First-principles data

* Co5IrTa2 in Amm2: r²SCAN computed energy gap 0.00 eV